We ran r2SCAN on Cs1 S8 Y5 (space group #12) and found that its distance from cesium to the closest atom in its first coordination shell is 3.686 angstrom and its maximum first-shell bond length around cesium is 4.163 angstrom.

We ran HSE06 on Au2 Cl8 Cs1 K1 (space group #5) and found that its distance from cesium to the closest atom in its first coordination shell is 3.637 angstrom and its maximum first-shell bond length around cesium is 3.753 angstrom.